Calculated properties

PET-MAD-S 1.6 (machine-learned potential) gives orthorhombic CuInSSe in I2₁2₁2₁, no. 24 a formation energy from the elements of -0.6 eV per atom.

RPA@r²SCAN gives tetragonal GeNi in P4/nmm, no. 129 a formation energy from the elements of -0.1 eV per atom.

vdW-DF-cx predicts that monoclinic MoW₅ in C2/m, no. 12 (remark: doubtful: it includes the strain energy of another functional's geometry) has a formation energy from the elements of 0.0 eV per atom.

rMS-RPBEl gives tetragonal Mg₂NiPd in P4/mmm, no. 123 a formation energy from the elements of -0.4 eV per atom.

r²SCAN+SOC predicts that rhombohedral Br₆CsIn₂La in R3, no. 146 has a formation energy from the elements of -1.7 eV per atom.

r²SCAN+SOC gives orthorhombic HfPt₃Sc₂ in Immm, no. 71 a formation energy from the elements of -1.3 eV per atom.

r²SCAN gives Hf2Ti2CN3 in P3m1 a formation energy from the elements of -1.6 eV per atom.

vdW-DF2 gives orthorhombic CuGe₂P₃ in Imm2, no. 44 a formation energy from the elements of -0.1 eV per atom.

PBEsol predicts that orthorhombic ordered Cd₀.₅Zn₀.₅Te in Pmm2, no. 25 has a formation energy from the elements of -0.4 eV per atom.

r²SCAN predicts that rhombohedral CPdV₂ in R3m, no. 160 has a formation energy from the elements of -0.5 eV per atom.

rSCAN gives MgZrRhZn in F-43m a formation energy from the elements of -0.5 eV per atom.

HSE06+D3(BJ) gives monoclinic CdI₄Nb in C2/m, no. 12 a formation energy from the elements of -0.7 eV per atom.

r²SCAN predicts that orthorhombic AlAuLa in Imm2, no. 44 has a formation energy from the elements of -0.8 eV per atom.

r²SCAN+D3(BJ) gives monoclinic Ga₂Ge₂O₇ in C2/m, no. 12 a formation energy from the elements of -1.9 eV per atom.

r²SCAN+D3(BJ)-ATM+SOC gives monoclinic AsBiLa₄Sb₂ in P2/m, no. 10 a formation energy from the elements of -1.5 eV per atom.

PET-OMat-S (machine-learned potential) gives orthorhombic CuLa₂Ni₂ in Immm, no. 71 a formation energy from the elements of -0.3 eV per atom.